Calculated properties

r2SCAN gives Hf3ZrCN (010) in Amm2 (11.3 Å film) an electronic density of states near the Fermi level (within about 0.2 eV) of 0.646 states/eV per atom.

PBEsol predicts that a two-dimensional (2D) nanosheet of Ta2Te3S has a theoretical energy gap of 0.0 eV.

PBE+D3(BJ) gives a two-dimensional (2D) nanosheet of Bi2Sb4Te9 in Cm (1 layer) a cleavage energy Ecl of 0.4 J m-2.

LDA gives a neutral In vacancy (4-fold site) in In2CS in R3m (28-atom cell, from the pure elements) (remark: doubtful: it includes the strain energy of another functional's geometry) a defect formation enthalpy ΔHf of 2.8 eV.

MACE-MPA-0+D3(BJ) (machine-learned potential) gives Cd2AsCl (11-20) in P3m1 (6.7 Å film) a surface energy of 0.3 J m-2.

r2SCAN predicts that Cl incorporated on the C sublattice (ClC) (site 2 of 2) in Hf4C3N in R-3m (1 in 12) has an electronic density of states near the Fermi level (within about 0.4 eV) of 0.220 states/eV per atom.

PBEsol gives wurtzite CdS (10-10) (3.6 Å film) a surface energy of 0.3 J m-2.

HSE06@PBE gives Al4As3PO16 in I-4 a theoretical energy gap of 6.4 eV.

PBE gives Se incorporated on the Cl sublattice (SeCl) in CaCH2O3Cl in C2/m (1 in 4) a net spin magnetic moment per cell of 1 μB and a max. atomic spin moment ms of 0.489 μB.

PET-OMAD-S (machine-learned potential) gives Cd substituting for Ga in CuPt-ordered InGaAs2 in R3m (1 in 7) a substitution energy E_sub of 0.6 eV.

PBEsol predicts that MoTiC2 in P-6m2 has a volume of 12 A^3/atom.

PBEsol predicts that Tl3AsSe2S in Cm has a CBM effective mass of 0.29 mₑ.

PBEsol gives a two-dimensional (2D) nanosheet of HAlSO a z_max − z_min of the atomic positions of 6.009 Å, an a-axis lattice constant of 3.267 Å, a b lattice parameter of 3.598 Å, a mean O NN distance of 1.850 Å and a mean S NN distance of 1.367 Å.

r2SCAN gives a (111)-oriented film of Nb (about 8 Å thick, with Ag for the outermost Nb) a theoretical energy gap of 0.0 eV.

PBEsol predicts that B20-type RhGe (001) (4.8 Å film) has a work function of 4.6 eV.

r2SCAN+rVV10 gives the neutral Mo vacancy (VMo) (next to 6 Se) in WMoS2Se2 in P3m1 (36-atom cell, from the pure elements) a defect formation enthalpy ΔHf of 5.7 eV.